## MgZnS2 (space group I-42d)
LAK results
computed lowest direct band-gap energy E_dir: 3.865 eV

## AuIrS2 (space group R-3m), uniaxial strain ∥ [0001]: +1%
r²SCAN results
computed lowest direct band-gap energy E_dir: 1.577 eV